Computed values

Si(111) capped by a monolayer of H, one on each topmost Si, etch step (*Si)SiCl3 + HF(g) + H2O(g) → *SiH + H2O(g) + SiCl3F(g) (HF breaking the last Si-Si back bond, with H2O as the proton's relay), 1.15 nm² slab cell | r2SCAN+rVV10 | new Si–H bond length in the product: 1.50 Å